Within rev-vdW-DF2, splitting of chemisorbed SiH2F into adsorbed SiH2 and a fluorine adatom on Si-terminated MoSi2(112) with the tetragonal structure (remark: not checked against measurements) is found to have a ΔE_rxn (species adsorbed separately) of -0.45 eV.
The reaction O-H* + HfCp(NMe2)3 → O-Hf(C5H5)(NMe2)2* + HNMe2 (HfCp(NMe2)3 = (cyclopentadienyl)tris(dimethylamido)hafnium) at a full inhibitor layer of butylphosphonic acid (bound by BuPO3H2 + OH* → PC4H10O3* + H2O; 3.3 per nm²), less one molecule per cell, on amorphous HfO2 with 6.7×10¹⁴ OH/cm² (1.19 nm² periodic slab model) was studied in r2SCAN+rVV10 (remark: not checked against measurements; one patch of a glass that a learned potential made), where its final-state energy with products adsorbed, relative to reactants at infinite separation equals -1.26 eV and its overall energy change of reaction from isolated reactants to isolated products equals -1.24 eV.
the reaction cyclo[C(CHCH3)CHCH(O)CHCH]* + O* → cyclo[C(CCH3)CHCH(O)CHCH]* + OH* on Ru(10-11) was studied in optB88-vdW//rev-vdW-DF2 (remark: not checked against measurements), where its ΔE_rxn (species adsorbed separately) equals 0.42 eV.
the decomposition of surface-bound CF2O to surface-bound CFO and fluorine adatom on Rh(111) was studied in r2SCAN+rVV10//rev-vdW-DF2 (remark: not checked against measurements; the slab's lower magnetic state isn't used), where its ΔE_rxn (species adsorbed separately) equals -0.60 eV.
Within rev-vdW-DF2, the dissociation of Al(CH3CH(CH2)CH3)(CH3O)* into Al(CH3O)* and CH3CH(CH2)CH3* on Al-terminated Al3Ta(110) (remark: this method puts whole depositions too far uphill) is found to have a ΔE_rxn (species adsorbed separately) of 0.87 eV.
The etch step (*N)2(*NH)Zr(NH2) + HCl(g) → (*N)2(*NH)ZrCl + NH3(g) (HCl replacing NH2; Zr in place of the reacting Si atom; the site also has a dative bond to *NH) on β-Si3N4(0001) with 6.0 NH2 and 6.0 NH per nm² (1.50 nm² cell) was studied in HSE06-D3(BJ)//r2SCAN+rVV10 with a ωB97M-V cluster correction (remark: not checked against measurements), where its relative energy of the separated products (separated reactants = 0) equals -1.48 eV, its reaction energy ΔEr (free reactants to adsorbed products, desorption excluded) equals -1.89 eV and its E_des of the gaseous product equals 0.41 eV.
The reaction OH* + BuSH → SBu* + H2O (BuSH = butanethiol) on Ru(0001) surface covered by disordered RuO2 with 3.8 OH/nm² (Ru native-oxide model) (1.57 nm² periodic slab model) was studied in RPBE//r2SCAN+rVV10 (remark: not checked against measurements; its electronic state is in doubt; one patch of a glass that a learned potential made), where its final-state energy with products adsorbed, relative to reactants at infinite separation equals -0.44 eV.
Within optB88-vdW//rev-vdW-DF2, the reaction Ti(N(CH3)2)2(Cp)* → Ti(N(CH3)2)2* + (Cp)* on Al-terminated Al3Ti(110) (remark: this method puts whole depositions too far uphill) is found to have a ΔE_rxn (species adsorbed separately) of 0.51 eV.
The reaction [C4H9O]* + Ru(tmm)(CO)3 → [C4H9O]Ru(tmm)(CO)2* + CO (Ru(tmm)(CO)3 = tricarbonyl(trimethylenemethane)ruthenium) at a full inhibitor layer of butanal (bound by butanal + H* → C4H9O*; 3.0 per nm²), less one molecule per cell, on hydroxylated m-ZrO2(-111) surface (4.5 bridging OH/nm²) (1.33 nm² periodic slab model) was studied in r2SCAN+rVV10 (remark: not checked against measurements), where its final-state energy with products adsorbed, relative to reactants at infinite separation equals 0.59 eV.
The ligand transfer F* + SiCl4 → Cl* + SiFCl3, which hands Cl to a top Al atom (originally bonded to 6 F; already with 1 Cl in place of as many F) on α-AlF3(01-12) at the hexacoordinated surface site (in-plane supercell area: 1.92 nm2) was studied in r2SCAN+rVV10 (remark: not checked against measurements; the product has a lower form), where its ΔEr from isolated reactants to desorbed products equals 1.68 eV and its energy change on desorption of the gaseous product equals 1.28 eV.
Within rev-vdW-DF2//r2SCAN+rVV10, the reaction [I]* + Hf(NMe2)4 → NMe2* + [I]Hf(NMe2)3 (Hf(NMe2)4 = tetrakis(dimethylamido)hafnium) at a full inhibitor layer of iodoethane (bound by EtI → C2H4* + I* + ½ H2; 2.7 per nm²), less one molecule per cell, on clean W(110) (1.48 nm² periodic slab model) (remark: not checked against measurements; the reference layer relaxed to a lower form) is found to have a final-state energy with products adsorbed, relative to reactants at infinite separation of -0.85 eV and an overall energy change of reaction from isolated reactants to isolated products of -0.14 eV.
the reaction N2H4* + F* → NH2NH* + HF* on Mo(321) was studied in RPBE//rev-vdW-DF2 (remark: not checked against measurements), where its ΔE_rxn (species adsorbed separately) equals 1.06 eV.